Computed values

| formula | case | functional | remark | Bader atomic charge q(Ta) in the electronic ground state [e] | q_Bader(Ta) with the core hole (hole charge included) [e] |
|---|---|---|---|---|---|
| clean cubic TaN(100) in a distorted geometry | surface Ta atom (bonded to 5 N, and to O of the adsorbate; 0.3 Å below the adsorbate-free surface's top heavy atom; one of 2 alike) beside intact adsorbed MoO2Cl2, areal coverage of 0.65 per square nanometer | r2SCAN on r2SCAN+rVV10 geometries | the thin slab distorts; the surface is metastable, as it has a lower form | 2.11 | 1.71 |